MgAgAuY in F-43m, #216
functional: PBEsol
remark: doubtful: two programs disagree under PBEsol
resistivity ρ at 300 K: 21.0 μΩ·cm

Au₂V₃Zr₃ in R32, #155
functional: WC
remark: doubtful: it includes the strain energy of another functional's geometry
ΔH_mix relative to V₃Au (Pm-3n) and Zr₃Au (Pm-3n): 43.18 meV/atom